Simulation summary

## Sr2Cu3GaSn4 (P-4m2)
PBEsol results
ΔE_f: -0.38 eV atom⁻¹

## CsCl-type RhMn
r2SCAN results
ΔE_f: -0.44 eV atom⁻¹

## vanadium digermanide (I4/mmm)
r2SCAN+SOC results
ΔE_f: -0.08 eV atom⁻¹

## Sc2ZnSb4 (P-4m2)
HSE06 results
remark: doubtful: it includes the strain energy of another functional's geometry
ΔE_f: -0.57 eV atom⁻¹